According to HSE06, C₁₈H₁₀Cl₈CuF₄N₂S₂ (P1̄, No. 2) has a maximum magnitude of the atomic-sphere moment μ(Cu) of 0.66 Bohr magnetons.